Interstitial Zn in Hf2CN in R-3m was studied in r²SCAN (remark: with one N atom pushed out of its site), where its intercalation voltage for one added Zn atom equals -3.99 V and its lattice volume expansion due to a single zinc interstitial equals 23.2 Å3.

Within r²SCAN, zinc at an interstitial site in RuNiS4 in No. 14 is found to have an intercalation voltage for one added Zn atom of -0.84 V, a lattice volume expansion due to a single zinc interstitial of 20.0 Å3 and a M_tot(host cell + one Zn atom) − M_tot(host cell) of 2 Bohr magnetons.